Simulation summary

crystal; symmetry; system; functional; remark; result
reaction W((CH3)3CN)* → W(CH3C(CH2)(CH3)N)* + H* on Si-terminated tetragonal WSi2(112); -; -; optB88-vdW//rev-vdW-DF2; this method puts whole depositions too far uphill; reaction energy (each species adsorbed separately) -0.15 eV
amorphous SiO₂ film surface with an areal OH density of 4.1/nm²; -; "reaction O-H* + Ru(dmpd)2 → O-Ru(dmpd)* + Hdmpd (Ru(dmpd)2 = bis(2,4-dimethylpentadienyl)ruthenium) at a full inhibitor layer of (dimethylamino)trimethylsilane (bound by SiMe3(NMe2) + H* → SiC3H9* + C2H7N; 2.8 per nm²), supercell area of 1.45 nm²"; optB88-vdW//r2SCAN+rVV10; "not checked against measurements; from a constrained structure, not a true saddle; one patch of a glass that a learned potential made; the slab has a lower form"; "transition-state energy (relative to the separated reactants) 2.37 eV; activation barrier (from the adsorbed state) 3.22 eV; shift of the transition-state energy by the inhibitor (inhibited less uninhibited surface, each at its best site) 2.64 eV"
TiN; Fm-3m; S trapped at a vacancy of N, S next to 6 Ti, including the vacancy's formation, S taken from S2 gas, removed N referred to the pure element; RPBE on rescaled r2SCAN geometries; not checked against measurements; "solution energy (without zero-point energy) 2.31 eV; solution energy (with zero-point energy from r2SCAN) 2.37 eV"
aqueous cleavage of the Si-O bond of Si(OSi(OH)3)F2-OSi(OH)3 (a cluster model of SiO2) by F⁻; -; 3 additional explicit water molecules, 1 M etchant, associative mechanism; r2SCAN-D4/SMD//B3LYP-D4; this method missed its lab check; "Gibbs energy barrier at 25 °C (largest rise from the reactants or any minimum reached first) 43.5 kJ/mol; log10 of the Eyring rate per bond in s⁻¹ (25 °C, 1 mol/L of etchant) 5.2"
OsSi; Pm3̄m; randomly placed Os vacancies, 6.1 defects per 100 lattice sites, i.e. 12% of the Os sublattice; r2SCAN on PBEsol geometries; -; density of states at the Fermi level 0.19 states/(eV atom)
electron-impact ion-pair formation from gas-phase Ga(SiH₃) giving Ga⁺ + SiH₃⁻; -; -; r2SCAN-D4//ωB97X-D3(BJ); not checked against measurements; thermochemical threshold energy at 0 K 7.03 eV
H-terminated Si(111) with one H per top-layer Si atom; -; etch step (*Si)GeH3 + HF(g) → *SiH + GeH3F(g) (HF breaking the last Ge-Si back bond), cell area 1.15 nm²; RPBE//r2SCAN+rVV10; r2SCAN+rVV10 missed its lab check on barriers; "activation barrier (from the adsorbed state) 1.90 eV; transition-state energy (relative to the separated reactants) 1.91 eV; reverse barrier (from the adsorbed products) 2.07 eV"
non-crystalline In-Ga oxide of metal composition In:Ga = 3:1; -; "O atom (bonded to 3 In; 2.87 Å from the defect) at interstitial H (charge -1; as H on metal; nearest metals In at 1.8 Å, In at 2.0 Å, Ga at 3.3 Å, Ga at 3.4 Å and Ga at 3.5 Å)"; LAK on r2SCAN geometries; "such values missed their lab check; a learned potential made the glass; usually not the lowest form at this charge; includes a lasting rearrangement of the glass"; quadrupole coupling C_Q of ¹⁷O 4.01 MHz
non-crystalline In-Zn oxide of metal composition In:Zn = 1:2; -; O atom (bonded to 3 In and 2 Zn at 2.05 to 2.33 Å), quenched sample no. 1, free of defects; HSE06 on r2SCAN geometries; "such values missed their lab check; a learned potential made the glass"; quadrupole coupling C_Q of ¹⁷O -2.54 MHz
HfO₂(1̄11) (monoclinic, fluorinated, 18.3 F/nm²); -; one impact of a neutral 15 eV Ar atom, incident along the normal, aimed at a point 0.1 Å from the middle of the widest gap between the top atoms, on a line that passes 1.73 Å from F 1.0 Å above the top and 1.85 Å from F 0.3 Å above the top, slab at 0 K; r2SCAN molecular dynamics; one trajectory, not a mean; "greatest depth of the Ar (below the host's highest atom, negative above it) -1.17 Å; closest approach of the projectile to any F atom 2.07 Å; closest approach of the projectile to any Hf atom 1.79 Å; closest approach of the projectile to any O atom 2.18 Å"
amorphous Ga-Zn oxide (Ga:Zn = 1:1); -; "O atom (bonded to 2 Ga and 1 Zn; 2.96 Å from the defect) (the higher in coupling of 2 such) at an O vacancy holding one H (charge +1; as H on metal; the missing O was bonded to 1 Ga and 3 Zn; nearest metals Zn at 1.7 Å, Zn at 1.8 Å, Zn at 2.6 Å, Ga at 3.2 Å and Ga at 3.2 Å)"; HSE06 on r2SCAN geometries; "such values missed their lab check; a learned potential made the glass; includes a lasting rearrangement of the glass"; quadrupole coupling C_Q of ¹⁷O 5.49 MHz
the transition state of the gas-phase protolysis Ir(MeCp)(cod) + HI → Ir(cod)I + MeCpH; -; "singlet path; MeCpH: 1-methylcyclopentadiene, cod: 1,5-cyclooctadiene"; ωB97X-D3(BJ); -; "H-C distance (forming bond) 1.16 Å; H-C Mayer bond order (forming bond) 0.74"